{"formula": "H diffusion away from the bulk at the Al-terminated RuAl(100) surface", "case": "the most weakly bound atom of an adsorbed layer of 9.8 H atoms/nm² (7 per cell), with the others left on the surface, from its most stable site up to 2.15 Å deep to that on the surface, no tunneling", "xc": "r2SCAN+rVV10 + harmonic transition-state theory on rescaled rev-vdW-DF2 geometries and vibrations", "remark": "not checked against measurements", "log₁₀ rate constant (s⁻¹) at 200 °C": 11.0, "log₁₀ rate constant (s⁻¹) at 300 °C": 11.4, "log₁₀ rate constant (s⁻¹) at 400 °C": 11.7}